NbSSe, 2D sheet, uniaxially strained in-plane by +1.5%, normal to a shortest lattice vector, remaining dimensions unchanged | DFT-PBE (remark: doubtful) | work function 5.7 eV
ZrTiSn2Te8, 2D sheet | DFT (LDA) | work function 5.2 eV